Calculated properties

Formula; Space group; Functional; Result
Ag2SnSe3; Cc; HSE; theoretical smallest direct band-gap energy Eg,dir 1.26 eV
KUO3; Pm-3m; r²SCAN; theoretical VBM–CBM gap 1.66 eV
Cs2HfO3; Cmcm; HSE; "theoretical smallest direct band-gap energy Eg,dir 5.40 eV; ρ 6.27 g/cm3; energy above the convex hull of competing phases -59 meV atom⁻¹"
Ca5Rh9Si4; R-3m; r²SCAN; "ρ 6.79 g/cm3; energy above the convex hull of competing phases -44 meV atom⁻¹; E_coh per atom 5.16 eV/atom; DOS(EF) 0.27 per eV per atom"